r2SCAN on HSE06 geometries run on alpha-GaN, germanium–vacancy complex (Ge_Ga–V_Ga), charge +1, spin 3/2, about C1 symmetry (remark: the ground state is unsure) finished: net spin on all the Ga atoms = -0.05 electrons, net spin on all the Ge atoms = 0.00 electrons, net spin on all the N atoms = 3.05 electrons